First-principles data

Compound; Symmetry; Case; Method; Tensile surface stress averaged over directions [N/m]
SrZnBi2; I4/mmm, #139; (101) facet, top layer a half layer of Bi, then Bi and Zn; r²SCAN+rVV10; 0.6